Calculated properties

Ag_Al at the Σ5 (210)[001] STGB in L1₂ Al3Sc (most energetically favourable site, 1 impurity atom per 1.12 nm²) was studied in r2SCAN, where its nearest Al neighbor distance of the Ag solute equals 2.53 Å, its nearest Sc neighbor distance of the Ag solute equals 3.13 Å and its atomic volume of the Ag solute (Voronoi) equals 18.6 Å³.